Ge (Fd-3m), under a constant hydrostatic tension of 2 GPa, in shear on (111) along [11-2], other stresses relaxed, stress and strain counted from the hydrostatic state | DFT (PBEsol) (remark: not checked against measurements) | ideal shear strength (first peak of the true stress) 4.90 GPa | engineering shear strain at the peak stress 28 %
Al3Sc (Pm-3m, #221), L12 structure, in shear on (111) along [1-10], other stresses relaxed | DFT (r2SCAN) (remark: this method missed its lab check) | ideal shear strength (first peak of the true stress) 8.37 GPa | ratio of the ideal strength to the shear modulus 0.099
HfO2 (P21/c), baddeleyite structure, axes a < b < c, β = 100°, in shear on (101) along [010], other stresses relaxed | DFT (r2SCAN) (remark: this method missed its lab check) | ideal shear strength (first peak of the true stress) 12.8 GPa | ratio of the ideal strength to the shear modulus 0.120
NNb (Fm-3m, #225), (001)[110] shear loading, all other σ_ij = 0 | DFT (r2SCAN) (remark: this method missed its lab check; in r2SCAN the structure is unstable, or nearly so, even before it's strained; another distortion may set in much earlier; earlier instabilities weren't tested) | ideal shear strength (first peak of the true stress) 29.3 GPa | ratio of the ideal strength to the shear modulus 0.447